Calculated properties

compound; space group; case; theory; volume [Å3/atom]
AuGeTaO5; C2/c; -; MACE-MPA-0 (machine-learned potential); 14.4
LaNi3Cu2; P6/mmm; +2.4% biaxial strain in the (0001) plane; PET-OMat-S (machine-learned potential); 15.2
ordered Zr0.5Ti1.5FeAl3; R3m; -; PBEsol; 15.1
ScNi5Al4; P4/mmm; -; HISS+SOC; 12.4